Simulation summary

BuSH adsorbed on Ir(111), with a quarter layer of O in fcc hollows (2×2), coverage 0.98 per nm², intact
functional: vdW-DF2
minimum S-Ir distance between adsorbate S and surface Ir: 2.46 Å